Compound  Symmetry  Case  Method  Remark  Result
transition state of the gas-phase abstraction Rh(EtCp)(cod) + CH3 → Rh(cyclo[C(CH2CH2)CHCHCHCH])(cod) + CH4  -  doublet path; cod: 1,5-cyclooctadiene  ωB97X-D3(BJ)  -  breaking carbon–hydrogen bond distance 1.32 Å; Mayer bond order of the scissile carbon–hydrogen bond 0.53; r(C–H) for the bond being formed 1.37 Å; Mayer bond order (MBO) of the C–H bond being formed 0.54
wurtzite ZnO  P63mc  Cu on Zn's site next to Si on Zn's site, charge +2, C1 symmetry, local vibrational mode: the highest of 4, mainly a stretch of O-Si  DFT-r2SCAN  its lab check passed, but had no case like this  harmonic wavenumber ν̃ 885 cm-1; harmonic wavenumber for ²⁸Si → ³⁰Si isotopic substitution at the Si atom of the defect 872 cm-1; ω<sub>harm</sub> (¹⁶O→¹⁸O, one O at 1.64 Å from defect Si) 860 cm-1
Hf<sub>0.5</sub>Zr<sub>0.5</sub>O<sub>2</sub> (orthorhombic, Pca21, polar) with 3.12% of the anions replaced by N and 3.12% by F  -  zero stress, single Hf<sub>16</sub>Zr<sub>16</sub>O<sub>60</sub>N<sub>2</sub>F<sub>2</sub> SQS cell, homogeneous polarization switching with polar and spacer layers interchanged  DFT-PBEsol  the same calculation in r2SCAN+rVV10 missed its lab check; real films switch at far lower fields  homogeneous-switching coercive field from the path's steepest slope, forward 14.7 MV/cm; theoretical intrinsic coercivity from the steepest slope of the polarization-reversal path, backward 7.3 MV/cm
SiO<sub>2</sub>(101) (α-cristobalite, 4.9 single silanols/nm²)  -  band of the rock of CH3 bonded to Si (mixed with the antisymmetric Si-C stretch of CH3 bonded to Si; motion of the slab's own bonds; the 3rd highest in wavenumber of 3 such; 2 modes per cell) at the reacting site before the step O-SiMe3* + SiH2(NEt2)2 → O-SiH2(NEt2)* + SiMe3(NEt2) (earlier: SiMe3(NMe2) binds at O-H and loses NMe2 as HNMe2), 1.6 nm² per periodic cell  r²SCAN+rVV10  less sure, as it couples to atoms that were held  contrib. of named motion to band 51 %
w-AlN  -  Zr<sub>Al</sub>–B<sub>Al</sub>, charge 0, spin 1/2, about C1 symmetry, nucleus: Zr with 5 N at 2.08 to 2.77 Å, part of the defect and with the most spin  DD-PBE0 on HSE06 geometries  not checked against measurements  ⁹¹Zr nuclear quadrupole coupling constant (NQCC) -24.1 MHz
cyclo-C(CHCH<sub>3</sub>)CHCHCHCH–Ir adsorbed on Ir(111) with 3.9 N per nm² preadsorbed  -  slab cell with a surface area of 1.03 nm²  rev-vdW-DF2  -  net charge of the adsorbed species by Bader analysis 0.28 e; adsorption-induced work function change -1.48 eV; highest harmonic vibrational frequency of the adsorbate 3157 cm-1
gaseous RhBr(CO)3  -  name: bromotricarbonylrhodium  binary-encounter-Bethe (BEB) theory on G0W0 levels//ωB97X-D3(BJ)  not checked against measurements  ionization rate constant K<sub>iz</sub> for Maxwellian electrons at T<sub>e</sub> = 2 eV 7.1e-16 m³/s; ionization rate constant K<sub>iz</sub> for Maxwellian electrons at T<sub>e</sub> = 3 eV 5e-15 m³/s; ionization rate constant K<sub>iz</sub> for Maxwellian electrons at T<sub>e</sub> = 5 eV 2.8e-14 m³/s; ionization rate constant K<sub>iz</sub> for Maxwellian electrons at T<sub>e</sub> = 10 eV 1.4e-13 m³/s
oxygen vacancy near the HfO<sub>2</sub>/GaN(0001) interface  -  HfO<sub>2</sub>/GaN interface #2 (N-polar, (000-1)), 3.9 Å on the amorphous HfO<sub>2</sub> side, bonded to 4 Hf, E<sub>F</sub> at the valence-band top of GaN, O<sub>2</sub> molecules as reference  HISS  one site in one model; not checked against measurements  ΔH<sub>f</sub> (q = +1) 3.53 eV; ΔH<sub>f</sub> (q = 0) 6.60 eV
heavily nitrogen-doped 4H-SiC (P6_3mc) with 0.781% silicon-site substitution (3.8×10²⁰ cm⁻³)  -  dopants: neutral and periodic, site: quasi-cubic, neighbors: 4 C, lattice: undoped r2SCAN, site symmetry: m, SOC: off  DFT-r2SCAN  not checked against measurements; another form is close in energy, and other methods may prefer it; one dopant per cell can't show mixed charge states  number of delocalized host-band carriers per dopant atom 0.00
H-terminated Si(110) (apart from the reaction site)  -  band of the Si-H stretch of SiH bonded to three Si (4 modes per cell) beside the reacting site before the step GeCl4(g) → GeCl3* + Cl* (at two bonded surface atoms (bare Si and bare Si)), 1.3 nm² per periodic cell  rev-vdW-DF2  -  intensity-weighted mean harmonic frequency 2064 cm-1
antiferroelectric O<sub>3</sub>PbZr  -  Cr<sub>Zr</sub>  r²SCAN with HSE06 band edges  a charge may not be stable; a further charge may be stable; this method missed its lab check  lowest stable charge state -4 e
Y at the Cu(111)/α-quartz SiO<sub>2</sub>(0001) coincidence interface with O-terminated SiO<sub>2</sub>  -  areal solute density 1/0.66 nm⁻², commensurate 4:1 surface cells, θ = 0°, ε(SiO<sub>2</sub>) = 2.8%, 2.8%  DFT-PBEsol  the same calculation in r2SCAN missed its lab check; an idealized interface, with no sites tried inside the SiO2; may depend strongly on the coverage; the conductor would break within itself first; the bare oxygen-rich face may have a lower form  Rice-Wang strengthening energy per solute atom (positive = strengthening, negative = embrittling), solute remaining on the Cu surface 3.11 eV
gaseous AlC7H16N in the saturated vapor over solid Al2(C5H10N)2(Me)4 (C5H10N has SMILES [NH-]C1CCCC1)  -  crystal of discrete molecules, P41212, 4 f.u. per primitive cell  r²SCAN-D4//rev-vdW-DF2  the same calculation in rev-vdW-DF2 missed its lab check on differences between like compounds; melting and decomposition are ignored; this method overstates metal-organics' vapor pressures, on average over tenfold  mole fraction at the temperature giving a vapor pressure of 1 Torr 1.1e-10
SiHCl<sub>3</sub>* dissociation to SiCl<sub>3</sub>* + H* on the (100) face of Ni-terminated δ-Ni<sub>2</sub>Si, axes chosen so that b < a < c, carrying 13.4 Si per nm²  -  slab cell with a surface area of 1.05 nm²  harmonic transition-state theory on RPBE//rev-vdW-DF2  the surface itself rearranges; the reactant is unbound in this method, so this means little  log10(k<sub>f</sub>/s⁻¹) at 200 °C 6.4; log10(k<sub>f</sub>/s⁻¹) at 300 °C 7.4; log10(k<sub>f</sub>/s⁻¹) at 400 °C 8.1
rearranged form of amorphous Al2O3 with F, then modified (O replaced by 2 F: 0.9 per nm²)  -  recoil ejection of AlF2 from the surface, kick along the outward normal to the group AlF2 as a whole, which has 2 Al-O bonds to the surface and whose Al lies 1.32 Å below the highest atom, 1.11 nm² cell at 0 K, one trajectory after a recoil of 15.64 eV  r²SCAN molecular dynamics  a learned potential made the glass  normal kinetic energy of AlF<sub>2</sub> at 7.93 fs 14.54 eV; normal kinetic energy of AlF<sub>2</sub> at 16 fs 12.73 eV; normal kinetic energy of AlF<sub>2</sub> at 24.36 fs 10.98 eV; normal kinetic energy of AlF<sub>2</sub> at 33.17 fs 9.33 eV; normal kinetic energy of AlF<sub>2</sub> at 42.67 fs 7.68 eV; normal kinetic energy of AlF<sub>2</sub> at 55.31 fs 5.55 eV
amorphous In-Ga-Zn oxide (In:Ga:Zn = 3:1:1)  -  In atom (bonded to 5 O; to 6 O without the defect; 3.31 Å from the defect) at an O vacancy holding two H (charge +2; as one H on metal and a hydroxyl; the missing O was bonded to 4 In; nearest metals In at 2.1 Å, In at 2.5 Å, In at 2.6 Å, In at 3.1 Å and In at 3.7 Å)  DFT-r2SCAN  such values missed their lab check, which had only other elements; a learned potential made the glass  ¹¹⁵In C_Q 210 MHz; asymmetry parameter of the nuclear quadrupole interaction 0.67
Sn diffusion along the Σ5 (310)[001] symmetric tilt grain boundary in fcc Rh  -  -  DFT-PBEsol  the same calculation in r2SCAN missed its lab check  [001] diffusion activation energy, migration plus any defect formation 2.40 eV
amorphous Si<sub>3</sub>N<sub>4</sub> with 4.3 NH<sub>2</sub>/nm² and 4.3 NH/nm²  -  band of the symmetric C-H stretch of CH3 bonded to N (mixed with the C-H stretch of CH3 bonded to N; the lower in wavenumber of 2 such; 4 modes per cell) at the reacting site after the step N-H* + Hf(NMe2)4 → N-Hf(NMe2)3* + HNMe2, 1.2 nm² per periodic cell  r²SCAN+rVV10  such values missed their lab check in r2SCAN+rVV10; one small patch, and a learned potential made the glass; the product may have lower forms  ν̃_harm of the band's lowest-wavenumber component 2906 cm-1; harmonic frequency ω of the band's highest-frequency mode 2925 cm-1
monoclinic HfO<sub>2</sub>  P2<sub>1</sub>/c  H<sub>i</sub>–Ta<sub>Hf</sub>, charge -1, spin 1/2, about C1 symmetry, nucleus: O with 3 Hf at 2.08 to 2.24 Å, 1 H at 2.16 Å and 1 Ta at 2.17 Å, 2.17 Å from the atom with the most spin  DFT-HSE06  -  isotropic hyperfine interaction with the oxygen-17 nucleus 3.23 MHz; A<sub>dip</sub>(¹⁷O) (A∥ = A<sub>iso</sub> + 2A_dip) -3.25 MHz; ¹⁷O C<sub>Q</sub> -1.50 MHz; nuclear quadrupole coupling asymmetry η 0.60; ∫(ρ↑ − ρ↓) dV over the atom's Voronoi cell 0.033 electrons; integrated p spin density inside the atomic PAW sphere 0.005 electrons
a free-standing (001) film of 6 cation layers cut from antipolar orthorhombic (Pbca) HfO2  -  indexed on a 10.0 × 5.2 × 5.0 Å cell, bare, doped with 1 La for Hf and 1 interstitial H per 52 Å² cell, dopants in the middle layers  r²SCAN+rVV10  not checked against measurements; includes a rearrangement of a face  dissolution energy of hexagonal La<sub>2</sub>O<sub>3</sub> together with H<sub>2</sub>O (displaced host cations form monoclinic HfO<sub>2</sub>) 0.393 eV per La; absolute change on doping in the vacuum-level difference between the two faces 0.96 eV
gas-phase protolysis Co(Me-amd)2 + HI → Co(Me-amd)I + HMe-amd  -  HMe-amd: N,N'-dimethylacetamidine, Me-amd: N,N'-dimethylacetamidinate  PW6B95-D3(BJ)//ωB97X-D3(BJ)  the same calculation in ωB97M-V missed its lab check on transition metals' reaction enthalpies  enthalpy of reaction at 298 K -56.3 kJ/mol
clean GaAs(110) surface  -  O atom (bonded to C and Si, and to Ga of the surface; one of 2 alike) of intact adsorbed Si(OEt)4, adsorbate coverage of 0.74 per nm²  r²SCAN ΔSCF on r²SCAN+rVV10 geometries  its lab check passed, but had no case like this  O 1s BE (vs. E<sub>vac</sub> of the adsorbate-free surface, one-point calibration to experiment) 538.06 eV
a bilayer of GaSe-type GaInS2 (S-In-Ga-S from the bottom) on HfSe2 midway between AbC AccA and AbC BaaB stacking  -  sites lettered from the bottom, anions in capitals, strained to a common lattice  HSE06-D3(BJ) on r²SCAN+rVV10 geometries  not checked against measurements; sensitive to the layer spacing, which this method didn't relax  energy relative to AbC AccA stacking 28.55 meV per unit cell
m-O<sub>2</sub>Zr  -  Ga<sub>Zr</sub>, μ<sub>tot</sub>(q = +2) = 3 μB, μ<sub>tot</sub>(q = +1) = 2 μB  DD-r²SCAN  the same atoms are lower as another defect; the host also self-traps holes; from an extrapolated curve; such barriers missed their lab check, and real ones can be far lower  classical hole-capture energy barrier from the crossing of the configuration-coordinate curves, initial charge +1 0.05 eV; Marcus activation energy for hole capture by the defect in charge state +1 0.05 eV
surface step AlH(CH<sub>3</sub>)<sub>2</sub>(ads) → AlH(CH<sub>3</sub>)(ads) + CH<sub>3</sub>(ads) on Al/Ni-terminated NiAl(110) with a preadsorbed Cp coverage of 2.4 nm⁻²  -  slab cell with a surface area of 1.64 nm²  RPBE//rev-vdW-DF2  the layer rearranges into a higher form than its reference, and a lower one may exist; the search may have missed a lower arrangement of the layer  E<sub>a</sub> from the adsorbed reactant 0.68 eV
intermetallic RhAl  Pm-3m  potassium diffusion by exchange with a vacancy, replacing aluminum, with an aluminum-site vacancy as its partner  PBEsol on r²SCAN geometries  not checked against measurements; an upper bound; activation energies built on it missed their lab check  3D migration barrier 1.94 eV; peak energy of the highest impurity–vacancy exchange step, measured from the most strongly bound impurity–vacancy pair 0.60 eV
the reaction Co(CH3C(O)CC(CH3)O)(acac)2* → Co(acac)2* + CH3C(O)CC(CH3)O* on Co/Si-terminated CoSi2(110)  -  acac: acetylacetonate  optB88-vdW//rev-vdW-DF2  the same calculation in rev-vdW-DF2 missed its lab check; the barrier may be too low, as DFT didn't follow the whole path; the saddle is mainly another motion than the bond's breaking  E<sub>a</sub> from the adsorbed reactant 0.14 eV
hydroxylated MgO(111) (13.1 bridging OH/nm²) after OH → Br exchange at 9.8 sites per nm²  -  0.92 nm² slab cell  rev-vdW-DF2//r²SCAN+rVV10  a rebuilt layer, which a real surface needn't reach  ΔE<sub>vac</sub> vs. the unmodified surface (referenced to the potential deep in the slab) 4.15 eV
MoBr<sub>2</sub>(a) + H(a) → MoBr(a) + HBr(a) on Mo<sub>5</sub>Si<sub>3</sub>(110) (Si-terminated)  -  -  r²SCAN+rVV10//rev-vdW-DF2  this method puts whole depositions too far uphill  reaction energy E<sub>rxn</sub>, non-interacting separate adsorbates 2.69 eV
[Pb(C<sub>6</sub>H<sub>4</sub>O<sub>7</sub>)(H<sub>2</sub>O)]²⁻ dianion in the aqueous phase  -  seesaw, singlet, ligand bound by 1 alcohol O and 2 carboxyl O; ligand, in any protonation state: citrate  B3LYP-D4/C-PCM with 12 explicit outer waters  -  average of the Pb–O(alcohol) bond lengths 2.255 Å; average bond distance between Pb and the carboxyl O of the ligand 2.471 Å; mean Pb–O(water) bond distance 2.626 Å; no. of H-bonds donated to outer H₂O 1; no. of H-bonds accepted from outer H₂O 11
α-GaN  -  V<sub>N</sub>–Ca<sub>Ga</sub>, charge +1, spin 1/2, about Cs symmetry, nucleus: N with 4 Ga at 1.90 to 1.97 Å, 1.9 Å from the atom with the most spin, mean of 2 alike  PBEsol on HSE06 geometries  -  ¹⁴N isotropic hyperfine coupling constant 6.91 MHz; ¹⁴N anisotropic hyperfine constant b (A∥ = a + 2b) 1.57 MHz; C<sub>Q</sub>(¹⁴N) 0.70 MHz; ∫(ρ↑ − ρ↓) dV over the atom's Voronoi cell 0.032 electrons
step TaCl* → Ta* + Cl* on the Si-terminated TaSi<sub>2</sub>(10-12) surface with a Si precoverage of 15.7 nm⁻²  -  slab cell with a surface area of 1.53 nm²  harmonic transition-state theory on RPBE//rev-vdW-DF2  an adsorbed state may be short-lived; the layer has a lower arrangement that the search missed; the surface itself rearranges; the layer rearranges into a higher form than its reference, and a lower one may exist; the layer is metastable; only an estimate, as no saddle converged  log10(k<sub>f</sub>/s⁻¹) at 200 °C 4.5; log10(k<sub>f</sub>/s⁻¹) at 300 °C 6.1; log10(k<sub>f</sub>/s⁻¹) at 400 °C 7.0